Formula, Symmetry, Functional, avg. NN distance at the Zr site (6 neighbors) [Å]
ZrMoCl4, P2/m, rev-vdW-DF2, 2.581